Simulation summary

[r2SCAN] RbLa₂CuS₄ in Cmcm: lattice thermal conductivity along a at 300 K by the Boltzmann equation in r2SCAN = 2.15 W/(m K), lattice thermal conductivity along b at 300 K by the Boltzmann equation in r2SCAN = 1.34 W/(m K), lattice thermal conductivity along c at 300 K by the Boltzmann equation in r2SCAN = 1.60 W/(m K), free path beyond which half of the heat is carried at 300 K by the Boltzmann equation in r2SCAN = 32.1 nm, mean lattice thermal conductivity with one isotope of each element at 300 K by the Boltzmann equation in r2SCAN = 1.70 W/(m K), share of the heat-carrying phonons' scattering that is by four-phonon collisions at 300 K by the Boltzmann equation in r2SCAN = 16.0 %
[r²SCAN+rVV10] Nb3Cl7 in Cmce: formation energy = -1.60 eV/atom